Formula  Case  Method  Remark  Result
trimethyl(pyrrolidino)silane adsorbed on α-cristobalite SiO2(101) with 4.9 single silanols per nm²  coverage 0.61 per nm², intact  rev-vdW-DF2//r2SCAN+rVV10  the same calculation in r2SCAN+rVV10 missed its lab check  adsorption energy (negative if bound) -1.01 eV
reaction Rh(MeCp)* + H* → Rh* + MeCpH* on Rh(111)  MeCpH: 1-methylcyclopentadiene  rev-vdW-DF2  this method puts whole depositions too far uphill  reaction energy (each species adsorbed separately) 0.74 eV
orthorhombic (oIII, Pca2_1) HfO2 with 3.12% of its oxygen sites left vacant without charge compensation  monodomain (001) film under 0% biaxial epitaxial strain, Hf32O62 cell, long axis along 1, polarization (relative to fluorite) along 3  r2SCAN meta-GGA  not checked against measurements  piezoelectric constant e33 -1.49 C/m²; piezoelectric constant e31 -1.62 C/m²; piezoelectric constant e32 -1.41 C/m²; piezoelectric constant e15 -0.24 C/m²; piezoelectric constant e24 0.64 C/m²
amorphous Ga-Zn-O with Ga:Zn = 1:5  Ga atom (with a share of the trapped electrons; neighbours O at 1.84, 1.86 and 1.91 Å; nearest metal Ga at 2.59 Å; 1.44 Å from the defect) at an O vacancy (charge 0; the missing O was bonded to 2 Ga and 1 Zn; nearest metals Ga at 1.4 Å, Ga at 1.6 Å, Zn at 1.7 Å, Zn at 3.3 Å and Zn at 3.4 Å)  r2SCAN ΔSCF  not checked against measurements; a learned potential made the glass  core-level Ga 2p binding-energy shift (relative to its element's mean in the defect-free film) 0.05 eV